{"compound": "Zn4SeS3", "space_group": "Pmn21", "method": "r2SCAN", "bulk elastic modulus [GPa]": 75}
{"compound": "Sc₂In", "space_group": "P6₃/mmc, #194", "method": "r2SCAN", "remark": "the magnetic order is undecided", "magnetic moment [μB/atom]": 0.31}